DFT results

Crystal; Space group; System; Functional; Maximum site-projected spin moment [Bohr magnetons]
Sr2InFeO5; Ima2, orthorhombic; -; PBE+U; 4.210
NdOF; R-3m, rhombohedral; on the lattice of GdOF; DFT-LDA; 2.972
CuZn3O4; C2/m; -1.5% biaxial strain in the (001) plane; hybrid DFT (HSE06); 0.732
FeInO3; R32, rhombohedral; at 4 GPa; DFT (PBE); 3.848
Cs2K2Mn3O5; P-1, triclinic; -; PBE+U; 4.530
CdNiO2; R-3m, rhombohedral; on the lattice of MgNiO2; DFT (PBEsol); 1.469
Rh3MnO6; Cmmm; -; DFT (r2SCAN); 4.290
FeCoF4; Cmmm, orthorhombic; -0.8% uniaxial strain along [010]; SCAN; 3.694